Task: estimate the r²SCAN+rVV10 result for BCl3-adsorbed slab of hydroxylated tetragonal SrTiO3(001), SrO-ended, with 3.3/nm² OH bridging pairs of Sr and 3.3/nm² lattice OH (coverage 0.83 per nm², intact) (remark: the real surface's reconstruction is left out; the surface is metastable, as it has a lower form; at best metastable, as a reacted form is lower in r2SCAN+rVV10; a bond of the surface opens).
Answer: net atoms-in-molecules (Bader) charge on the adsorbate -0.07 e and vacuum energy level shift on adsorption 1.26 eV